First-principles data

crystal	symmetry	case	functional	mean density of states in a window of roughly ±0.4 eV centred on E$_F$ [states/eV per atom]
Y$_8$SiSe$_3$S$_4$	R$\bar{3}$m	neutral Y interstitial, 32-atom cell	LDA	0.442
Mo$_5$Ge$_3$C	P6$_3$/mcm	substitutional Si on the C site, 1 in 4	HISS	0.496